formula, symmetry, functional, result
trigonal IrTcCl6, P-31m, r²SCAN+rVV10, net moment 0.00 μB per atom
trigonal CaAgBr3, P-3m1, optB86b-vdW, energy of formation -1.36 eV per atom